Relaxed structures from a DFT study of Mn on Ga's site at the threading edge (a-type) dislocation in GaN (P63mc)

They can include metastable forms and reference structures, such as a clean host or a free molecule. Learned potentials proposed many of the starting structures, and made any amorphous part.

The defect in the dipole's cell (Ga339MnN340, net moment 4 μB), relaxed in r2SCAN:
680
Lattice="27.1075 0 -0.0001 1.6682 27.6389 -0.0003 0 0 10.3674" pbc="T T T"
Ga 19.465 0.202 0.001
Ga 22.822 0.227 0.002
Ga 16.102 0.301 0
Ga 26.217 0.364 0.002
Ga 2.521 0.538 0.002
Ga 12.703 0.494 0
Ga 5.927 0.686 0.001
Ga 9.301 0.671 0.001
Ga 7.621 3.455 0
Ga 25.606 16.933 0.008
Ga 1.474 17.206 0.005
Ga 4.527 17.367 0.003
Ga 7.622 17.426 0
Ga 10.717 17.384 -0.001
Ga 26.856 19.907 0.021
Ga 2.865 20.073 0.006
Ga 12.354 20.108 -0.001
Ga 6.027 20.164 0.002
Ga 9.199 20.175 0
Ga 21.088 22.355 0.032
Ga 24.66 22.504 0.022
Ga 17.551 22.583 0.001
Ga 28.079 22.698 0.006
Ga 4.308 22.84 0.002
Ga 7.604 22.904 0
Ga 10.885 22.881 -0.001
Ga 22.814 25.111 0.007
Ga 19.412 25.156 0.005
Ga 26.247 25.26 0.007
Ga 2.55 25.439 0.004
Ga 15.993 25.359 0.001
Ga 12.61 25.539 0
Ga 5.928 25.578 0.002
Ga 9.269 25.616 0.001
Ga 21.289 19.282 0.091
N 18.028 8.438 1.944
N 21.16 8.383 1.944
N 24.299 8.422 1.945
N 14.935 8.579 1.944
N 27.408 8.557 1.945
N 3.326 8.78 1.937
N 11.92 8.792 1.936
N 6.144 9.183 1.889
N 9.105 9.187 1.888
N 19.635 11.187 1.933
N 22.701 11.169 1.933
N 16.597 11.327 1.936
N 25.75 11.287 1.937
N 1.637 11.516 1.939
N 13.608 11.546 1.937
N 4.57 11.817 1.923
N 10.677 11.829 1.922
N 7.624 11.942 1.918
N 21.174 13.928 1.917
N 24.194 14.002 1.924
N 18.163 14.058 1.925
N 15.191 14.306 1.935
N 27.165 14.257 1.939
N 3.032 14.511 1.937
N 12.214 14.534 1.934
N 6.08 14.656 1.934
N 9.167 14.663 1.933
N 19.705 16.748 1.903
N 22.676 16.693 1.89
N 25.593 16.99 1.942
N 16.774 17.06 1.933
N 1.469 17.229 1.945
N 13.776 17.267 1.938
N 4.523 17.378 1.944
N 7.622 17.433 1.942
N 10.721 17.395 1.94
N 21.236 19.504 1.905
N 18.454 19.8 1.925
N 23.961 19.768 1.918
N 15.442 19.986 1.938
N 2.884 20.077 1.949
N 12.344 20.113 1.945
N 6.033 20.162 1.949
N 9.197 20.174 1.948
N 19.467 0.178 1.968
N 22.82 0.2 1.969
N 16.107 0.272 1.968
N 26.216 0.332 1.966
N 2.519 0.505 1.967
N 12.706 0.462 1.967
N 9.302 0.649 1.972
N 5.926 0.663 1.972
N 17.829 2.927 1.962
N 21.143 2.891 1.961
N 24.472 2.941 1.962
N 14.486 3.047 1.963
N 0.736 3.071 1.963
N 11.083 3.245 1.969
N 4.154 3.259 1.969
N 7.621 3.444 1.982
N 19.522 5.631 1.955
N 22.781 5.629 1.955
N 16.258 5.709 1.957
N 26.062 5.706 1.957
N 2.279 5.862 1.962
N 12.955 5.863 1.962
N 5.694 6.133 1.974
N 9.55 6.135 1.973
N 26.907 19.935 1.951
N 21.087 22.334 1.998
N 24.691 22.496 1.976
N 17.547 22.56 1.966
N 28.093 22.681 1.964
N 4.313 22.822 1.96
N 14.179 22.756 1.958
N 7.604 22.888 1.958
N 10.883 22.867 1.958
N 19.416 25.129 1.976
N 22.821 25.086 1.978
N 26.252 25.235 1.97
N 15.995 25.33 1.966
N 2.552 25.41 1.965
N 12.611 25.515 1.965
N 5.927 25.554 1.965
N 9.268 25.595 1.965
Ga 22.668 18.496 2.536
Ga 19.765 18.561 2.547
Ga 19.478 2.028 2.592
Ga 22.814 2.048 2.592
Ga 16.135 2.121 2.592
Ga 26.184 2.17 2.594
Ga 2.48 2.345 2.596
Ga 12.747 2.309 2.594
Ga 5.914 2.523 2.599
Ga 9.323 2.511 2.598
Ga 21.15 4.733 2.59
Ga 17.871 4.769 2.59
Ga 24.438 4.781 2.59
Ga 0.652 4.906 2.592
Ga 14.57 4.888 2.59
Ga 4.045 5.096 2.596
Ga 11.193 5.087 2.595
Ga 7.622 5.311 2.635
Ga 16.432 7.548 2.59
Ga 19.576 7.47 2.589
Ga 22.741 7.468 2.59
Ga 25.899 7.542 2.591
Ga 1.905 7.685 2.593
Ga 13.336 7.69 2.591
Ga 4.921 7.897 2.593
Ga 10.328 7.9 2.592
Ga 21.163 10.215 2.587
Ga 18.076 10.274 2.588
Ga 24.259 10.256 2.589
Ga 15.032 10.421 2.588
Ga 27.319 10.395 2.591
Ga 3.209 10.621 2.588
Ga 12.042 10.636 2.586
Ga 6.125 10.974 2.587
Ga 9.126 10.978 2.586
Ga 19.635 13.01 2.58
Ga 22.702 12.99 2.582
Ga 25.748 13.116 2.587
Ga 16.608 13.162 2.583
Ga 1.624 13.359 2.589
Ga 13.63 13.392 2.584
Ga 4.593 13.629 2.59
Ga 10.659 13.642 2.588
Ga 7.626 13.742 2.589
Ga 21.175 15.735 2.564
Ga 24.211 15.816 2.576
Ga 18.156 15.881 2.575
Ga 27.159 16.098 2.594
Ga 15.208 16.152 2.583
Ga 3.037 16.338 2.593
Ga 12.213 16.363 2.588
Ga 6.086 16.475 2.592
Ga 9.163 16.482 2.59
Ga 25.485 18.836 2.592
Ga 16.884 18.907 2.583
Ga 1.384 19.062 2.599
Ga 13.856 19.103 2.587
Ga 4.48 19.207 2.593
Ga 10.755 19.225 2.589
Ga 7.618 19.262 2.591
Ga 23.033 21.424 2.573
Ga 19.202 21.534 2.571
Ga 26.465 21.73 2.588
Ga 15.796 21.796 2.579
Ga 2.692 21.899 2.59
Ga 12.498 21.94 2.586
Ga 5.976 21.992 2.59
Ga 9.236 22.006 2.589
Ga 21.111 24.194 2.59
Ga 24.574 24.324 2.595
Ga 17.657 24.393 2.587
Ga 27.999 24.509 2.593
Ga 14.261 24.591 2.588
Ga 4.27 24.656 2.592
Ga 7.605 24.726 2.592
Ga 10.921 24.704 2.59
Ga 22.812 26.947 2.593
Ga 19.439 26.987 2.592
Ga 26.214 27.075 2.594
Ga 2.517 27.246 2.594
Ga 16.037 27.173 2.592
Ga 5.918 27.398 2.594
Ga 9.278 27.444 2.593
Ga 12.638 27.362 2.592
Ga 7.626 8.457 2.717
N 21.151 4.748 4.548
N 17.875 4.784 4.548
N 24.436 4.799 4.548
N 16.44 7.543 4.535
N 19.579 7.47 4.537
N 22.74 7.47 4.537
N 25.892 7.542 4.536
N 1.887 7.675 4.532
N 13.356 7.676 4.532
N 4.886 7.871 4.522
N 10.364 7.872 4.522
N 7.626 8.16 4.509
N 21.163 10.207 4.528
N 24.263 10.245 4.53
N 18.07 10.26 4.529
N 15.025 10.4 4.53
N 27.326 10.378 4.531
N 3.218 10.602 4.528
N 12.033 10.614 4.527
N 6.141 10.931 4.505
N 9.111 10.935 4.505
N 19.625 12.99 4.517
N 22.708 12.974 4.518
N 16.589 13.137 4.523
N 25.765 13.095 4.524
N 1.64 13.338 4.531
N 13.613 13.367 4.528
N 4.609 13.606 4.523
N 10.643 13.618 4.522
N 7.626 13.721 4.519
N 21.166 15.703 4.493
N 18.131 15.848 4.509
N 24.23 15.787 4.505
N 15.195 16.127 4.527
N 27.167 16.078 4.535
N 3.046 16.321 4.534
N 12.202 16.344 4.53
N 6.089 16.462 4.531
N 9.158 16.469 4.53
N 22.669 18.43 4.456
N 19.71 18.498 4.465
N 25.478 18.811 4.532
N 16.881 18.882 4.526
N 1.376 19.05 4.546
N 13.855 19.089 4.536
N 4.478 19.202 4.542
N 10.754 19.218 4.538
N 7.617 19.258 4.54
N 12.501 21.949 4.549
N 9.237 22.015 4.549
N 19.479 2.049 4.556
N 16.134 2.145 4.556
N 22.816 2.072 4.555
N 26.185 2.201 4.555
N 12.745 2.338 4.559
N 2.482 2.379 4.559
N 5.916 2.548 4.569
N 9.32 2.534 4.569
N 0.647 4.929 4.55
N 14.576 4.905 4.55
N 4.04 5.123 4.56
N 11.198 5.111 4.56
N 7.622 5.323 4.594
N 19.196 21.546 4.56
N 23.037 21.466 4.566
N 26.461 21.742 4.564
N 15.8 21.804 4.552
N 2.688 21.912 4.555
N 5.975 22.003 4.551
N 21.113 24.207 4.572
N 17.656 24.423 4.558
N 24.577 24.353 4.566
N 28 24.54 4.559
N 14.259 24.616 4.555
N 4.272 24.682 4.556
N 7.606 24.747 4.555
N 10.921 24.725 4.554
N 19.438 27.01 4.562
N 22.813 26.969 4.563
N 26.216 27.107 4.56
N 16.033 27.204 4.558
N 2.52 27.281 4.558
N 5.921 27.427 4.56
N 12.634 27.39 4.56
N 9.278 27.468 4.56
Ga 19.466 0.201 5.185
Ga 22.823 0.227 5.185
Ga 16.104 0.299 5.184
Ga 26.218 0.366 5.186
Ga 2.522 0.54 5.186
Ga 12.703 0.493 5.184
Ga 5.928 0.687 5.185
Ga 9.301 0.671 5.184
Ga 17.829 2.947 5.181
Ga 21.144 2.911 5.182
Ga 24.473 2.966 5.182
Ga 0.736 3.102 5.182
Ga 14.485 3.071 5.181
Ga 4.155 3.293 5.182
Ga 11.082 3.276 5.181
Ga 7.621 3.455 5.184
Ga 19.524 5.639 5.178
Ga 22.781 5.64 5.179
Ga 16.263 5.716 5.176
Ga 26.057 5.718 5.177
Ga 2.272 5.874 5.173
Ga 12.962 5.871 5.172
Ga 5.696 6.161 5.17
Ga 9.548 6.16 5.17
Ga 18.029 8.429 5.179
Ga 21.16 8.378 5.179
Ga 24.298 8.417 5.18
Ga 27.404 8.545 5.181
Ga 14.939 8.562 5.18
Ga 3.318 8.759 5.18
Ga 11.929 8.769 5.179
Ga 6.176 9.126 5.159
Ga 9.075 9.129 5.158
Ga 19.629 11.17 5.177
Ga 22.704 11.156 5.177
Ga 16.587 11.306 5.178
Ga 25.759 11.27 5.18
Ga 1.648 11.495 5.179
Ga 13.598 11.522 5.177
Ga 4.591 11.789 5.176
Ga 10.658 11.8 5.174
Ga 7.625 11.917 5.173
Ga 21.17 13.904 5.17
Ga 18.146 14.031 5.174
Ga 24.206 13.98 5.176
Ga 27.18 14.236 5.18
Ga 15.175 14.281 5.175
Ga 3.05 14.489 5.182
Ga 12.197 14.512 5.179
Ga 6.088 14.641 5.181
Ga 9.16 14.647 5.18
Ga 22.679 16.645 5.154
Ga 19.686 16.701 5.167
Ga 16.762 17.037 5.173
Ga 25.594 16.974 5.177
Ga 1.476 17.211 5.189
Ga 13.767 17.248 5.181
Ga 4.527 17.367 5.186
Ga 7.621 17.426 5.184
Ga 10.715 17.384 5.183
Ga 23.889 19.714 5.174
Ga 18.476 19.771 5.178
Ga 26.877 19.922 5.195
Ga 15.454 19.975 5.182
Ga 2.875 20.077 5.19
Ga 12.349 20.109 5.183
Ga 6.03 20.164 5.186
Ga 9.198 20.176 5.184
Ga 21.077 22.342 5.218
Ga 24.68 22.513 5.198
Ga 17.55 22.583 5.184
Ga 28.088 22.705 5.189
Ga 4.312 22.842 5.186
Ga 14.184 22.774 5.181
Ga 7.605 22.905 5.184
Ga 10.885 22.882 5.183
Ga 22.822 25.108 5.191
Ga 19.415 25.15 5.188
Ga 26.252 25.266 5.191
Ga 2.553 25.443 5.188
Ga 15.994 25.359 5.185
Ga 12.61 25.539 5.184
Ga 5.929 25.58 5.185
Ga 9.269 25.617 5.185
Ga 21.208 19.215 5.272
N 17.829 2.926 7.145
N 21.143 2.891 7.145
N 24.472 2.94 7.145
N 14.486 3.047 7.147
N 0.736 3.07 7.147
N 19.522 5.63 7.138
N 22.781 5.629 7.138
N 16.258 5.709 7.141
N 26.061 5.705 7.141
N 2.279 5.861 7.146
N 12.955 5.863 7.146
N 18.028 8.438 7.128
N 21.16 8.382 7.127
N 24.299 8.422 7.128
N 14.935 8.579 7.128
N 27.408 8.557 7.128
N 3.326 8.78 7.121
N 11.92 8.792 7.12
N 6.144 9.183 7.072
N 9.105 9.187 7.072
N 19.634 11.185 7.117
N 22.7 11.168 7.117
N 16.597 11.327 7.12
N 25.75 11.286 7.121
N 1.637 11.516 7.122
N 13.608 11.546 7.12
N 4.57 11.817 7.107
N 10.677 11.829 7.106
N 7.624 11.942 7.102
N 21.171 13.924 7.101
N 24.193 13.999 7.107
N 18.162 14.059 7.11
N 15.191 14.305 7.119
N 27.164 14.257 7.122
N 3.032 14.511 7.121
N 12.214 14.534 7.117
N 6.08 14.656 7.117
N 9.167 14.663 7.116
N 22.67 16.673 7.07
N 19.704 16.753 7.09
N 25.586 16.989 7.117
N 16.772 17.059 7.115
N 1.466 17.229 7.129
N 13.775 17.267 7.122
N 4.521 17.378 7.127
N 7.621 17.433 7.126
N 10.72 17.395 7.124
N 21.222 19.509 7.072
N 23.928 19.744 7.108
N 18.448 19.799 7.111
N 26.891 19.929 7.137
N 15.439 19.986 7.124
N 2.879 20.077 7.135
N 12.343 20.113 7.129
N 6.031 20.161 7.133
N 9.196 20.174 7.132
N 17.543 22.561 7.147
N 28.087 22.677 7.15
N 4.311 22.821 7.144
N 14.178 22.756 7.142
N 7.603 22.888 7.142
N 10.882 22.867 7.141
N 15.995 25.33 7.15
N 2.55 25.408 7.15
N 12.611 25.515 7.148
N 5.926 25.553 7.149
N 9.268 25.595 7.149
N 19.467 0.177 7.152
N 22.82 0.199 7.152
N 16.106 0.272 7.151
N 26.214 0.33 7.15
N 2.518 0.504 7.151
N 12.706 0.463 7.151
N 9.301 0.649 7.155
N 5.926 0.663 7.155
N 11.082 3.245 7.152
N 4.154 3.259 7.152
N 7.621 3.444 7.166
N 5.694 6.133 7.157
N 9.55 6.135 7.157
N 21.08 22.333 7.174
N 24.672 22.479 7.165
N 19.416 25.128 7.157
N 22.819 25.085 7.161
N 26.248 25.229 7.156
Ga 22.64 18.472 7.695
Ga 19.76 18.567 7.745
Ga 19.478 2.028 7.776
Ga 22.815 2.047 7.776
Ga 16.135 2.121 7.775
Ga 26.183 2.169 7.777
Ga 2.48 2.344 7.78
Ga 12.747 2.309 7.778
Ga 5.913 2.523 7.782
Ga 9.323 2.511 7.782
Ga 21.15 4.733 7.774
Ga 17.871 4.769 7.773
Ga 24.438 4.781 7.774
Ga 0.652 4.906 7.775
Ga 14.57 4.888 7.773
Ga 4.045 5.096 7.78
Ga 11.193 5.087 7.779
Ga 7.622 5.311 7.818
Ga 16.432 7.548 7.774
Ga 19.576 7.47 7.773
Ga 22.741 7.468 7.773
Ga 25.899 7.542 7.775
Ga 1.905 7.684 7.777
Ga 13.336 7.69 7.775
Ga 4.921 7.897 7.777
Ga 10.328 7.9 7.776
Ga 21.163 10.215 7.77
Ga 18.075 10.273 7.772
Ga 24.258 10.255 7.773
Ga 15.032 10.421 7.772
Ga 27.319 10.394 7.774
Ga 3.209 10.621 7.771
Ga 12.042 10.636 7.769
Ga 6.125 10.974 7.77
Ga 9.126 10.978 7.77
Ga 19.633 13.008 7.765
Ga 22.701 12.988 7.765
Ga 25.748 13.114 7.771
Ga 16.607 13.162 7.768
Ga 1.623 13.358 7.772
Ga 13.63 13.392 7.768
Ga 4.593 13.63 7.774
Ga 10.658 13.642 7.772
Ga 7.625 13.742 7.773
Ga 21.17 15.728 7.752
Ga 24.21 15.811 7.759
Ga 18.155 15.882 7.76
Ga 27.155 16.097 7.773
Ga 15.208 16.151 7.767
Ga 3.035 16.339 7.777
Ga 12.213 16.363 7.772
Ga 6.084 16.475 7.775
Ga 9.162 16.482 7.774
Ga 25.474 18.822 7.776
Ga 16.879 18.905 7.768
Ga 1.376 19.062 7.78
Ga 13.854 19.103 7.772
Ga 4.477 19.207 7.777
Ga 10.754 19.225 7.773
Ga 7.617 19.262 7.775
Ga 22.967 21.422 7.752
Ga 19.187 21.535 7.759
Ga 26.452 21.726 7.767
Ga 15.793 21.796 7.764
Ga 2.688 21.899 7.774
Ga 12.497 21.94 7.77
Ga 5.974 21.992 7.774
Ga 9.236 22.006 7.773
Ga 21.108 24.198 7.775
Ga 24.568 24.312 7.776
Ga 17.656 24.394 7.772
Ga 27.996 24.506 7.777
Ga 14.26 24.591 7.773
Ga 4.269 24.655 7.776
Ga 7.604 24.725 7.775
Ga 10.921 24.704 7.774
Ga 22.812 26.946 7.777
Ga 19.438 26.988 7.776
Ga 26.211 27.071 7.778
Ga 2.515 27.244 7.778
Ga 16.036 27.174 7.776
Ga 5.917 27.397 7.778
Ga 9.278 27.444 7.777
Ga 12.638 27.362 7.776
Ga 7.626 8.457 7.901
N 22.72 18.441 9.599
N 19.479 2.05 9.739
N 16.133 2.147 9.74
N 22.817 2.071 9.739
N 26.184 2.199 9.739
N 12.745 2.339 9.743
N 2.481 2.377 9.743
N 21.151 4.748 9.731
N 17.875 4.784 9.732
N 24.436 4.799 9.732
N 0.647 4.928 9.734
N 14.576 4.906 9.734
N 4.04 5.122 9.744
N 11.198 5.111 9.744
N 16.441 7.544 9.719
N 19.578 7.471 9.72
N 22.739 7.47 9.72
N 25.892 7.541 9.72
N 1.887 7.674 9.716
N 13.357 7.677 9.715
N 4.887 7.87 9.706
N 10.365 7.872 9.706
N 7.627 8.16 9.693
N 21.162 10.207 9.712
N 24.263 10.244 9.713
N 18.071 10.262 9.713
N 15.027 10.402 9.714
N 27.327 10.376 9.715
N 3.22 10.599 9.712
N 12.034 10.615 9.711
N 6.142 10.931 9.689
N 9.112 10.935 9.688
N 19.629 12.996 9.702
N 22.707 12.972 9.701
N 16.595 13.142 9.707
N 25.767 13.091 9.708
N 1.645 13.331 9.714
N 13.615 13.368 9.712
N 4.61 13.606 9.707
N 10.644 13.618 9.705
N 7.627 13.721 9.702
N 21.181 15.716 9.681
N 24.232 15.775 9.688
N 18.149 15.862 9.694
N 15.202 16.129 9.711
N 27.178 16.06 9.714
N 3.047 16.321 9.718
N 12.205 16.345 9.714
N 6.089 16.462 9.715
N 9.159 16.469 9.714
N 19.778 18.529 9.665
N 25.467 18.745 9.731
N 16.904 18.882 9.711
N 1.359 19.046 9.728
N 13.863 19.088 9.72
N 4.471 19.201 9.726
N 10.756 19.219 9.722
N 7.616 19.258 9.724
N 19.188 21.557 9.743
N 26.435 21.724 9.745
N 15.8 21.805 9.735
N 2.68 21.909 9.739
N 12.502 21.948 9.733
N 5.972 22.002 9.734
N 9.237 22.015 9.732
N 24.564 24.339 9.749
N 17.653 24.426 9.742
N 27.993 24.532 9.743
N 14.259 24.615 9.739
N 4.269 24.68 9.74
N 7.605 24.746 9.738
N 10.92 24.724 9.738
N 19.435 27.015 9.746
N 22.814 26.971 9.747
N 26.213 27.101 9.743
N 16.032 27.205 9.742
N 2.518 27.277 9.742
N 5.92 27.426 9.744
N 12.634 27.389 9.744
N 9.278 27.467 9.744
N 5.915 2.547 9.753
N 9.32 2.534 9.753
N 7.622 5.322 9.777
N 22.892 21.475 9.761
N 21.1 24.225 9.755
Ga 6.177 9.126 10.343
Ga 9.075 9.129 10.342
Ga 22.698 16.658 10.341
Mn 23.93 19.752 10.291
Ga 17.829 2.947 10.365
Ga 21.144 2.911 10.366
Ga 24.473 2.966 10.366
Ga 0.736 3.101 10.366
Ga 14.485 3.072 10.364
Ga 4.155 3.292 10.366
Ga 11.081 3.277 10.365
Ga 19.524 5.639 10.362
Ga 22.781 5.64 10.362
Ga 16.263 5.717 10.36
Ga 26.057 5.718 10.361
Ga 2.272 5.873 10.357
Ga 12.962 5.872 10.356
Ga 5.696 6.16 10.354
Ga 9.547 6.161 10.353
Ga 18.029 8.431 10.362
Ga 21.159 8.379 10.362
Ga 24.298 8.416 10.363
Ga 27.405 8.543 10.365
Ga 14.94 8.564 10.363
Ga 3.319 8.758 10.364
Ga 11.93 8.769 10.363
Ga 19.631 11.174 10.361
Ga 22.703 11.155 10.361
Ga 16.589 11.309 10.361
Ga 25.76 11.267 10.364
Ga 1.65 11.491 10.363
Ga 13.599 11.522 10.361
Ga 4.592 11.789 10.359
Ga 10.658 11.8 10.358
Ga 7.625 11.917 10.357
Ga 21.175 13.912 10.355
Ga 18.152 14.04 10.358
Ga 24.206 13.972 10.36
Ga 27.186 14.225 10.364
Ga 15.177 14.282 10.359
Ga 3.051 14.488 10.366
Ga 12.199 14.512 10.363
Ga 6.089 14.641 10.364
Ga 9.161 14.647 10.363
Ga 19.705 16.723 10.35
Ga 16.77 17.038 10.359
Ga 13.771 17.247 10.364
Ga 18.502 19.776 10.362
Ga 15.467 19.973 10.365
Ga 14.185 22.773 10.365
